With RPBE, we obtain for TiTa8AlC6 (P-6m2) a D(E) averaged from about 0.4 eV below to about 0.4 eV above EF of 0.453 states/eV per atom, a spin polarization ratio near the Fermi energy of 4.64 % and a highest spin magnetic moment among all atomic sites of 0.345 Bohr magnetons. With HSE06@PBE, we obtain for Lu2Ge2O5 (P-3m1) a theoretical VBM–CBM gap of 1.64 eV. With DFT-PBE, we obtain for Li2CoSn (P-3m1) a lattice parameter a of 4.284 angstrom and a unit cell dimension c of 16.73 angstrom. With PET-MAD-S 1.6 (machine-learned potential), we obtain for TiWSi2 (Pm) (+1.6% axial strain in the [100] direction) (remark: doubtful: it relaxed to a cell whose proportions differ from the given one's by over 8%) a V/N of 14.4 Å³ per atom. With revTPSS, we obtain for NiPt2VSi2 (Pmc2_1) (remark: doubtful: it includes the strain energy of another functional's geometry) a ΔHf of -0.58 eV/atom. With DFT (r2SCAN), we obtain for cubic perovskite KNiF3 (Pm-3m) (-3% biaxial strain in the (001) plane) a theoretical VBM–CBM gap of 3.10 eV. Experiment gives unstrained KNiF3 (cubic perovskite, Pm-3m) a band gap of 6.2 eV (approximate value). With PET-MAD-S 1.6 (machine-learned potential), we obtain for Ge3S2Se (I4/mmm) a lowest zone-center optical phonon frequency (negative if imaginary) of -140.2 cm^-1. Calculations on Cd3MgS2Se2 (P3m1) with PET-OMAD-S (machine-learned potential) (remark: without LO-TO splitting) yield a top zone-centre optical mode of 306 cm^-1. Calculations on NbTaC2 (P4/mmm) with DFT (LDA) yield a ΔHf of -0.68 eV/atom. With RPBE, we obtain for PtTi3Si4 (Pm) (-3% axial strain in the [001] direction) a D(E) averaged from about 0.2 eV below to about 0.2 eV above EF of 0.635 states/eV per atom. Calculations on ZrGeTiSiS8 (I-4m2) (at 10 GPa) with MACE-MPA-0 (machine-learned potential) yield a V/N of 19.7 Å³ per atom. With DFT (r2SCAN), we obtain for Ni8Ge3Si (P-6m2) a lattice parameter a of 3.953 angstrom, a unit cell dimension c of 10.03 angstrom, a volumetric mass density of 8.756 g/cc and an avg. NN distance rNN of 2.349 angstrom. With DFT (r2SCAN), we obtain for ordered PdGe0.25Si0.75 (P2_1) a ΔHf of -0.48 eV/atom. Calculations on ZrN (P63/mmc) (started as P-3m1) with DFT-PBE (remark: doubtful) yield an average vF of 4.635 10⁵ m/s. With DFT (r2SCAN), we obtain for Ti2ScKO6 (Amm2) a hole effective mass (harmonic mean over directions) of 1.603 m_e. With DFT (r2SCAN), we obtain for Au2KBN2 (I4/mmm) a D(E) averaged from about 0.2 eV below to about 0.2 eV above EF of 0.311 states/eV per atom. With CHGNet 0.3.0 (machine-learned potential), we obtain for HfBaO2S (P4/mmm) a bulk modulus K of 105 GPa. Calculations on TiSr2N2F2 (I4/mmm) with SevenNet-0 (machine-learned potential) yield a C44 of 22.74 GPa, a Hill-averaged Poisson ratio of 0.297, a polycrystalline longitudinal elastic wave velocity vl of 5.567 km s⁻¹, a polycrystalline transverse sound velocity of 2.990 km s⁻¹ and an elastic-constant Debye temperature TD of 402.6 K. With PET-OMat-S (machine-learned potential), we obtain for Nb3Ta4C7 (R3m) (remark: without LO-TO splitting) a top zone-centre optical mode of 645 cm^-1. Calculations on CsAsF6 (R-3) (on the lattice of RbAsF6) with DFT-PBEsol yield an electron band mass of 0.92 m_e. Calculations on Mg8SSe4Te3 (P3m1) with PET-OMat-S (machine-learned potential) yield a bulk modulus K of 40 GPa. With DFT (r2SCAN), we obtain for ZrHfGeO6 (P3m1) a V/N of 10.2 Å³ per atom. With rev-vdW-DF2, we obtain for Sc2Ge2Te5 (P3m1) a volumetric mass density of 5.604 g/cc and an avg. NN distance rNN of 2.875 angstrom. With hybrid DFT (HSE06), we obtain for w-BN (P63mc) a theoretical VBM–CBM gap of 6.54 eV. In the lab, BN (hexagonal, P63/mmc) shows a band gap of 6.4 eV (approximate).